Computed values

Compound & Space group & Method & Formation energy [eV per atom] & measured \\
\hline
TlNO$_2$ & No. 38 & r2SCAN+rVV10 & -0.5 & TlNO2 (cubic, Pm-3m): formation enthalpy -142 kJ/mol (298 K) \\
SbAsP$_2$Se$_6$ & No. 1 & vdW-DF-cx & -0.1 & - \\
CuVF$_7$ & No. 11 & r2SCAN+U & -2.4 & - \\
monoclinic MnO4W & Cc, no. 9 & r2SCAN+U & -2.2 & MnO4W (monoclinic, P2/c): formation enthalpy -1305 kJ/mol (298 K) \\
ordered HoOBr$_{0.6}$Cl$_{0.4}$ & No. 85 & DFT-r2SCAN & -3.3 & - \\
cubic perovskite SrFeO3 & Pm-3m & r2SCAN+U & -2.2 & - \\
LiCaAu & No. 216 & DFT-r2SCAN & -0.5 & - \\
Fe$_7$TiO$_{12}$ & No. 160 & r2SCAN+U & -1.9 & - \\
3C-SiC & - & DFT-PBE & -0.2 & formation enthalpy -65.3 kJ/mol (cubic, beta, 298.15 K) \\
GaPO$_4$ & No. 74 & DFT-PBE & -1.9 & GaPO4 (trigonal, P3121): formation enthalpy -1413 kJ/mol \\
HfNTe & P4/nmm & r2SCAN+rVV10 & -1.2 & - \\
Li17Sr2 & C2/m & DFT-r2SCAN & 0.0 & - \\
ScPt$_2$Ge & No. 194 & DFT-r2SCAN & -1.0 & - \\
La2Cu3Si & P6/mmm & DFT-r2SCAN & -0.4 & - \\
CoOsSb$_4$ & No. 12 & DFT-r2SCAN & -0.1 & - \\
KAlTiO4 & I-4 & DFT-r2SCAN & -3.0 & - \\
MgIrGa & Pnma & DFT-r2SCAN & -0.4 & - \\
MnVCl$_5$ & No. 12 & r2SCANh & -1.7 & - \\
Gd$_3$AuO$_6$ & No. 2 & DFT-PBE & -2.7 & - \\
LaReN$_3$ & No. 221 & DFT-r2SCAN & -0.9 & - \\
CrRuF$_8$ & No. 2 & r2SCAN+rVV10 & -2.3 & - \\
Lu$_2$MgTiO$_6$ & No. 14 & DFT-r2SCAN & -3.5 & - \\
HfTiSi & No. 139 & DFT-PBE & -0.7 & - \\
Ba2CrF6 & P-1 & r2SCAN+U & -3.7 & - \\
LiVMoO$_6$ & No. 3 & r2SCAN+U & -2.1 & - \\
KAlS$_2$ & No. 19 & DFT-r2SCAN & -1.5 & - \\
KMnBr3 & Pnma & r2SCAN+rVV10 & -1.5 & - \\
UOs & No. 199 & DFT-r2SCAN & -0.1 & - \\
YCuS$_2$ & No. 14 & DFT-r2SCAN & -1.6 & - \\
Mn2PtO6 & P42/mnm & DFT-r2SCAN & -1.5 & - \\
TiCr$_2$AlC$_2$ & No. 194 & DFT-r2SCAN & -0.4 & - \\
KTl$_2$ScF$_6$ & No. 87 & DFT-r2SCAN & -3.1 & - \\